Calculated properties

Crystal, Symmetry, Case, Functional, Remark, Result
Ba2Cu3AgO4, #12, -, HSE06, -, mean distance from Cu to its 2 nearest neighbours 1.831 Å; mean distance from Ag to its 2 nearest neighbours 2.090 Å
Cu2InBTeSe3, #1, -, r2SCAN, -, electron effective mass 0.11 m_e
AgSeO3, #11, -, HSE06, -, volume 12.7 Å³/atom
BaAg2AlSn, #44, -, PET-OMat-S (machine-learned potential), -, bulk modulus 45 GPa
magnesium selenide, #160, +1% uniaxial strain along [1-100], PBEsol, without LO-TO splitting, highest zone-center phonon 305 cm-1
Sc2Se, #129, -, HSE03, -, calculated band gap 0.00 eV
Si4C3Ge, #121, -, r2SCAN, -, volume 12.5 Å³/atom
SrBi2ZrO6, #148, on the lattice of CaBi2ZrO6, r2SCAN, without LO-TO splitting, highest zone-center phonon 690 cm-1
HfMoSi, #189, -, MS2, -, calculated band gap 0.00 eV
KSnGaF6, #149, -, PET-MAD-S 1.6 (machine-learned potential), without LO-TO splitting, highest zone-center phonon 509 cm-1
SrPdGe3, #42, -, PBEsol, -, density of states within about 0.4 eV of the Fermi level 0.331 states/eV per atom; highest zone-centre vibration of the computed cell 234.3 cm⁻¹
Ti4Ga2CN, #164, -, PBEsol, -, elastic constant C44 124.3 GPa; Poisson's ratio (Hill average) 0.205; longitudinal speed of sound in a polycrystal 7.416 km/s; transverse speed of sound in a polycrystal 4.515 km/s; elastic Debye temperature 631.4 K